Simulation summary

Si(100)-(2×1), with one F on each dimer atom, one impact of a neutral 50 eV Ar atom, incident at 75° from the normal, on a line that passes 1.24 Å from F 1.5 Å above the top and 0.74 Å from F 1.5 Å above the top, slab at 0 K | r²SCAN+rVV10 on r²SCAN geometries (remark: not checked against measurements; one trajectory, not a mean) | net energy change of the relaxed slab plus any departed species at rest, relative to the pristine slab and the free projectile 1.20 eV
Si0.5Ge0.5(100)-(2×1), with one Cl on each dimer atom, one impact of a neutral 35 eV Ar atom, incident along the normal, aimed at a point 0.1 Å from the highest Si atom, on a line that passes 0.64 Å from Cl 1.9 Å above the top and 0.10 Å from Si at the top, slab at 0 K | r²SCAN+rVV10 on r²SCAN geometries (remark: not checked against measurements; the slab is thin for this impact; one trajectory, not a mean) | net energy change of the relaxed slab plus any departed species at rest, relative to the pristine slab and the free projectile 5.19 eV
β-Si3N4(0001) carrying 6.0 nm⁻² NH2 and 6.0 nm⁻² NH, NH2-to-Cl exchanged at 6.0 nm⁻², one impact of a neutral 50 eV Ar atom, incident along the normal, on a line that passes 0.08 Å from H 0.7 Å above the top and 0.49 Å from N 0.1 Å below the top, slab at 0 K | RPBE on r²SCAN geometries (remark: not checked against measurements; a longer run might end differently; one trajectory, not a mean) | net energy change of the relaxed slab plus any departed species at rest, relative to the pristine slab and the free projectile 9.32 eV
initially bare TiN(100), after 5.6 exchanges per nm² of N for O, one impact of a neutral 25 eV Ar atom, incident along the normal, on a line that passes 1.02 Å from O at the top and 1.35 Å from Ti 0.2 Å below the top, slab at 0 K | PBEsol on r²SCAN geometries (remark: not checked against measurements; one trajectory, not a mean) | net energy change of the relaxed slab plus any departed species at rest, relative to the pristine slab and the free projectile 2.02 eV
hydroxylated monoclinic HfO2(001), with 7.6 bridging OH per nm², after adding 7.6 HF per nm², one impact of a neutral 25 eV Ar atom, incident along the normal, on a line that passes 1.80 Å from H 0.1 Å above the top and 0.96 Å from F 0.9 Å below the top, slab at 0 K | PBEsol on r²SCAN geometries (remark: not checked against measurements; a longer run might end differently; one trajectory, not a mean) | net energy change of the relaxed slab plus any departed species at rest, relative to the pristine slab and the free projectile 3.57 eV